Calculated properties

Within rev-vdW-DF2, CH2OH adsorbed on Ru(0001) precovered with 2.9 tmm per nm² (1.02 nm² cell, tmm: trimethylenemethane) is found to have a nearest-neighbour C_ads–Ru_surf distance of 2.14 Å, a nearest-neighbour O_ads–Ru_surf distance of 2.31 Å, a longest intra-adsorbate C-H bond length of 1.14 Å, an intra-adsorbate C–O bond length of 1.47 Å and an intra-adsorbate O–H bond length of 0.98 Å.